Simulation summary

We ran r2SCAN+rVV10 on rhombohedral CPN₃ [No. 166] and found that its formation energy is -0.18 eV/atom. When orthorhombic Be₄LiBN₄ [No. 59] is calculated with r2SCAN, the shear modulus is 170 GPa and the Young's modulus is 404 GPa.